Compound & Theory & Remark & Binding energy between the layers [meV/Å^2] & Interface spacing [Å] & Interface dipole Δ [eV] \\
\hline
arsenene on PbI2 & r2SCAN+rVV10 & - & 9.50 & 3.77 & 0.0561 \\
MoTeS on WSi2N4 & r2SCAN+rVV10 & - & 19.6 & 3.35 & 0.122 \\
phosphorene/MoS2 bilayer & r2SCAN+rVV10 & - & 19.1 & 3.39 & -0.0236 \\
WSe2/BiITe bilayer & r2SCAN+rVV10 & - & 14.0 & 3.63 & -0.0140 \\
In2Se3-tet on PtS2 & r2SCAN+rVV10 & - & 13.0 & 3.43 & -0.0780 \\
CdCl2 on phosphorene & r2SCAN+rVV10 & - & 12.1 & 3.46 & -0.0823 \\
PtSeTe/WSSe bilayer & r2SCAN+rVV10 & - & 15.8 & 3.73 & -0.00300 \\
WSi2N4/ZnPS3 bilayer & r2SCAN+rVV10 & - & 17.3 & 3.38 & -0.0688 \\
MoTeSe/Bi2Te3 bilayer & r2SCAN+rVV10 & - & 15.5 & 3.54 & 0.0160 \\
WSi2N4/BiTeI bilayer & r2SCAN+rVV10 & - & 14.3 & 3.51 & -0.0839 \\
SnSe on WSi2N4 & r2SCAN+rVV10 & - & 19.1 & 3.39 & 0.222 \\
MoSTe on BiOI & r2SCAN+rVV10 & unreliable, as it has next to no gap & 14.1 & 3.89 & -0.209 \\
HfS3/HfS2 bilayer & r2SCAN+rVV10 & - & 15.3 & 3.38 & -0.0821 \\
HfSSe/HfNBr bilayer & r2SCAN+rVV10 & - & 13.8 & 3.52 & 0.0813 \\
PbO/PtTeS bilayer & r2SCAN+rVV10 & unreliable, as it has next to no gap & 16.6 & 3.20 & -1.02 \\
BiI3/GaGeTe bilayer & r2SCAN+rVV10 & - & 10.4 & 3.85 & 0.00137 \\